{"compound": "NaMg2InSe4", "space_group": "I-42m", "method": "hybrid DFT (HSE06)", "calculated Eg^dir [eV]": 3.02, "calculated Eg (with SOC) [eV]": 2.89, "calculated min. direct gap (incl. SOC) [eV]": 2.89}
{"compound": "Rb2SiTeSeS", "space_group": "C2/m", "method": "hybrid DFT (HSE06)", "calculated Eg^dir [eV]": 3.02, "calculated Eg (with SOC) [eV]": 2.89, "calculated min. direct gap (incl. SOC) [eV]": 2.89}
{"compound": "CrO15P5", "space_group": "Pc", "method": "hybrid DFT (HSE06)", "calculated Eg^dir [eV]": 1.68}
{"compound": "CuS3TlZr", "space_group": "Cmcm", "method": "hybrid DFT (HSE06)", "calculated Eg^dir [eV]": 1.57, "calculated Eg (with SOC) [eV]": 1.54, "calculated min. direct gap (incl. SOC) [eV]": 1.56}
{"compound": "La3MoO7", "space_group": "Pmn21", "method": "hybrid DFT (HSE06)", "calculated Eg^dir [eV]": 1.62}
{"compound": "LaMoO4", "space_group": "Cmcm", "method": "hybrid DFT (HSE06)", "calculated Eg^dir [eV]": 2.00}
{"compound": "CLaNa2O7P", "space_group": "P21/m", "method": "hybrid DFT (HSE06)", "calculated Eg^dir [eV]": 6.03, "calculated Eg (with SOC) [eV]": 6.03}
{"compound": "BeCl4GaNa", "space_group": "P21/m", "method": "hybrid DFT (HSE06)", "calculated Eg^dir [eV]": 5.39, "calculated Eg (with SOC) [eV]": 5.13}
{"compound": "hedyphane (As3Ca2ClO12Pb3)", "method": "hybrid DFT (HSE06)", "calculated Eg^dir [eV]": 4.87, "calculated Eg (with SOC) [eV]": 4.28, "calculated min. direct gap (incl. SOC) [eV]": 4.40}
{"compound": "SrSnS2", "space_group": "Pmn21", "method": "r²SCAN+rVV10", "calculated Eg^dir [eV]": 0.85, "calculated Eg (with SOC) [eV]": 0.80}
{"compound": "AgCuS4", "space_group": "P2/c", "method": "hybrid DFT (HSE06)", "calculated Eg^dir [eV]": 0.83, "calculated Eg (with SOC) [eV]": 0.31, "calculated min. direct gap (incl. SOC) [eV]": 0.83}
{"compound": "tristrontium uranate (Sr3UO6)", "space_group": "P21/c", "method": "hybrid DFT (HSE06)", "calculated Eg^dir [eV]": 4.17, "calculated Eg (with SOC) [eV]": 3.81, "calculated min. direct gap (incl. SOC) [eV]": 3.85}
{"compound": "Cs3ErSc2Te6", "space_group": "C2/m", "method": "hybrid DFT (HSE06)", "remark": "4f levels left out", "calculated Eg^dir [eV]": 2.28, "calculated Eg (with SOC) [eV]": 1.36, "calculated min. direct gap (incl. SOC) [eV]": 1.99}
{"compound": "lithium propionate (C3H5LiO2)", "space_group": "P21/c", "method": "hybrid DFT (HSE06)", "calculated Eg^dir [eV]": 7.07, "calculated Eg (with SOC) [eV]": 7.07}
{"compound": "Ni2O6Sr3", "space_group": "R-3c", "method": "hybrid DFT (HSE06)", "calculated Eg^dir [eV]": 2.97}
{"compound": "PSSe3Y", "space_group": "P-1", "method": "hybrid DFT (HSE06)", "calculated Eg^dir [eV]": 2.23, "calculated Eg (with SOC) [eV]": 2.14}